Crystal	Symmetry	Case	Method	Remark	Change in the work of rigid separation from the pure host value, per zirconium atom [eV]	Rigid-block cohesive strength estimated at the separation of maximum traction in r2SCAN [GPa]	Peak traction change Δσ_max/σ_max,0 relative to the pure crystal (estimated at the r²SCAN peak opening) [%]
MoSi2 (molybdenum disilicide)	I4/mmm	cleavage through a sheet of Zr on Mo sites in the (001) plane, C11b structure, Zr sheet of 2.44 nm⁻² or 1 per 4 primitive surface cells, uncharged cell, fracture plane between atomic layers spaced 1.33 Å, Si outermost on each face	RPBE on rescaled r2SCAN geometries	not checked against measurements	-0.69	30.5	-5.2